DFT results

## C5H8F4N2O [C2/c], pressurized to 1.5 GPa
rVV10 results
lowest optical-branch frequency at the BZ center (negative for an imaginary mode): 43.43 cm⁻¹

## HgCd7S6Se2 [P3m1]
r²SCAN results
threshold energy for strong absorption (10 per micrometer): 2.780 eV
reflectivity at 589 nm: 19.82 %
real refractive index (589 nm): 2.574
k at 589 nm: 0.259
real refractive index (193 nm): 2.261
k at 193 nm: 1.546

## Al4MnCu [P4/mmm], in the unit cell of Ti4MnCu
HSE06 results
average DOS within approximately ±0.2 eV of the Fermi level: 0.329 states/eV per atom
spin polarization near the Fermi level: -0.55 %
largest atomic spin magnetic moment: 3.420 μ_B

## BaLa5Se8 [I-4], on the lattice of BaLa5S8
r²SCAN results
bulk modulus: 101 GPa